Simulation summary

transition-state theory on rev-vdW-DF2//r2SCAN+rVV10 run on clean Cu(111), reaction Ru(acac)2(CO)2 → C12H13O6Ru* + H* (by C-H scission; Ru(acac)2(CO)2 = bis(acetylacetonato)dicarbonylruthenium), supercell area 1.48 nm², p_gas = 10 Pa (remark: this method missed its lab check on sticking probabilities; the adsorbed molecule has a nearly broken bond; with estimated vibrations) finished: log10 of the rate constant of the reaction from the adsorbed state in s⁻¹ (250 °C) = -2.2
transition-state theory on rev-vdW-DF2//r2SCAN+rVV10 run on clean Ru(0001), reaction AlH3(NMe3) → AlH2(NMe3)* + H* (AlH3(NMe3) = trihydrido(trimethylamine)aluminium) at a full inhibitor layer of butanethiol (bound by BuSH → C4H9S* + ½ H2; 5.7 per nm²), less one molecule per cell,, supercell area 1.57 nm², p_gas = 10 Pa (remark: not checked against measurements; from a constrained structure, not a true saddle; other bonds change too; the top may be a constrained point on the way into the layer; with estimated vibrations) finished: log10 of the rate constant of the reaction from the adsorbed state in s⁻¹ (250 °C) = 7.2
transition-state theory on optB88-vdW//r2SCAN+rVV10 run on bare W(110), reaction [C6H6N]* + Hf(MeCp)2Me(OMe) → Me* + [C6H6N]Hf(MeCp)2(OMe)* (Hf(MeCp)2Me(OMe) = methoxo(methyl)bis(methylcyclopentadienyl)hafnium) at a full inhibitor layer of aniline (bound by aniline → C6H6N* + ½ H2; 2.7 per nm²), 1.48 nm² cell, gas at 10 Pa (remark: not checked against measurements; an unconfirmed saddle; with estimated vibrations) finished: log10 of the rate constant of the reaction from the adsorbed state in s⁻¹ (250 °C) = -3.1
transition-state theory on rev-vdW-DF2//r2SCAN+rVV10 run on bare TiN(100), reaction GaCl3 → GaCl2* + Cl* at a full inhibitor layer of butanethiol (bound by BuSH → C4H9S* + ½ H2; 5.6 per nm²), less one molecule per cell,, 1.78 nm² cell, gas at 10 Pa (remark: not checked against measurements; from a constrained structure, not a true saddle; other bonds change too; the reference layer relaxed to a lower form; the top may be a constrained point on the way into the layer; with estimated vibrations) finished: log10 of the rate constant of the reaction from the adsorbed state in s⁻¹ (250 °C) = 6.1
transition-state theory on HSE06-D3(BJ)//r2SCAN+rVV10 run on methylated a-SiO2 (SiOCH model) with 2.8 Si-CH3 and 1.4 OH per nm², reaction O-H* + Ru(tmm)(CO)3 → O-Ru(CO)3(tmm·H)* (Ru(tmm)(CO)3 = tricarbonyl(trimethylenemethane)ruthenium) at a full inhibitor layer of 1,3-diisopropylimidazol-2-ylidene (bound by IiPr + H* → C9H17N2*; 0.7 per nm²), supercell area 1.45 nm², p_gas = 10 Pa (remark: not checked against measurements; one patch of a glass that a learned potential made; the slab may have a lower form; with estimated vibrations) finished: log10 of the rate constant of the reaction from the adsorbed state in s⁻¹ (250 °C) = -13.8
transition-state theory on optB88-vdW//r2SCAN+rVV10 run on β-Si3N4(0001) with 6.0 Si-H and 6.0 NH per nm², reaction Si-H* + HfCp(NMe2)3 → Si-NMe2* + HfH(C5H5)(NMe2)2 (HfCp(NMe2)3 = (cyclopentadienyl)tris(dimethylamido)hafnium), 1.50 nm² cell, gas at 10 Pa (remark: r2SCAN+rVV10 missed its lab check on sticking probabilities; with estimated vibrations) finished: log10 of the rate constant of the reaction from the adsorbed state in s⁻¹ (250 °C) = -8.0
transition-state theory on rev-vdW-DF2//r2SCAN+rVV10 run on clean Mo(110), reaction Mo(cht)(CO)3 → Mo(cht)(CO)3* (between the inhibitors; Mo(cht)(CO)3 = tricarbonyl(cycloheptatriene)molybdenum) at a full inhibitor layer of bis(dimethylamino)dimethylsilane (bound by SiMe2(NMe2)2 → SiC6H17N2* + ½ H2; 2.0 per nm²), supercell area 1.54 nm², p_gas = 10 Pa (remark: not checked against measurements; from a constrained structure, not a true saddle; the inhibitors move aside, over an unknown barrier; the top may be a constrained point on the way into the layer; with estimated vibrations) finished: log10 of the rate constant of the reaction from the adsorbed state in s⁻¹ (250 °C) = 0.5
transition-state theory on ωB97M-V//r2SCAN+rVV10 run on amorphous HfO2 with 6.7 OH per 100 Å² of surface, reaction O-H* + LaCp3 → O-La(C5H5)2* + CpH (LaCp3 = tris(cyclopentadienyl)lanthanum) at a full inhibitor layer of aniline (bound by aniline + OH* → C6H6N* + H2O; 4.2 per nm²), less one molecule per cell,, supercell area 1.19 nm², p_gas = 10 Pa (remark: not checked against measurements; a surface atom is drawn up, over an unknown barrier; an unconfirmed saddle; one patch of a glass that a learned potential made; with estimated vibrations) finished: log10 of the rate constant of the reaction from the adsorbed state in s⁻¹ (250 °C) = -9.4
transition-state theory on rev-vdW-DF2//r2SCAN+rVV10 run on amorphous Ta2O5 with 4.7 OH per 100 Å² of surface, reaction O-[C5H13O2Si]* + MoCl5 → O-MoCl4* + [C5H13O2Si]Cl at a full inhibitor layer of trimethoxy(propyl)silane (bound by Si(nPr)(OMe)3 + H* → SiC5H13O2* + CH4O; 1.6 per nm²), supercell area 1.27 nm², p_gas = 10 Pa (remark: not checked against measurements; an unconfirmed saddle; one patch of a glass that a learned potential made; the slab has a lower form; with estimated vibrations) finished: log10 of the rate constant of the reaction from the adsorbed state in s⁻¹ (400 °C) = 0.1
transition-state theory on rev-vdW-DF2//r2SCAN+rVV10 run on amorphous MoO3 with 4.1 × 10¹⁴ OH/cm² (model of Mo native oxide), reaction [C5H4N]H* + HfCl4 → [C5H4N]HfCl3* + HCl at a full inhibitor layer of pyridine (bound by pyridine → C5H4N* + H*; 2.0 per nm²), supercell area 1.46 nm², p_gas = 10 Pa (remark: not checked against measurements; from a constrained structure, not a true saddle; its electronic state is in doubt; one patch of a glass that a learned potential made; with estimated vibrations) finished: log10 of the rate constant of the reaction from the adsorbed state in s⁻¹ (250 °C) = -5.2
transition-state theory on optB88-vdW//r2SCAN+rVV10 run on OH-terminated wz-CoO(0001), 5.7 bridge-bonded OH per nm², a model for cobalt's native oxide, reaction O-[C3H9Si]* + Ru(EtCp)2 → O-Ru(EtCp)* + [C3H9Si]EtCp (Ru(EtCp)2 = bis(ethylcyclopentadienyl)ruthenium) at a full inhibitor layer of (dimethylamino)trimethylsilane (bound by SiMe3(NMe2) + H* → SiC3H9* + C2H7N; 2.8 per nm²), less one molecule per cell,, supercell area 1.40 nm², p_gas = 10 Pa (remark: not checked against measurements; a higher saddle may lie on the way; from a constrained structure, not a true saddle; this method nearly closes the oxide's gap; with estimated vibrations) finished: log10 of the rate constant of the reaction from the adsorbed state in s⁻¹ (250 °C) = -24.0
transition-state theory on rev-vdW-DF2//r2SCAN+rVV10 run on amorphous Al2O3 with 7.2 OH per 100 Å² of surface, reaction O-H* + MoCl5 → O-MoCl4* + HCl at a full inhibitor layer of trimethoxy(phenyl)silane (bound by SiPh(OMe)3 + H* → SiC8H11O2* + CH4O; 1.8 per nm²), supercell area 1.11 nm², p_gas = 10 Pa (remark: not checked against measurements; one patch of a glass that a learned potential made; the slab has a lower form; with estimated vibrations) finished: log10 of the rate constant of the reaction from the adsorbed state in s⁻¹ (400 °C) = 3.8